Calculated properties

Task: estimate the ωB97X-D3(BJ) result for an intermediate in the gas-phase ligand metathesis TiI4 + Ga(CH3)3 → Ti(CH3)I3 + Ga(CH3)2I (2S+1 = 1, both reactant-side and product-side bonds present).
Answer: Ga–I distance (bond formed in the reaction) 2.68 Å and Mayer bond order (MBO) of the Ga–I bond created during the reaction 0.43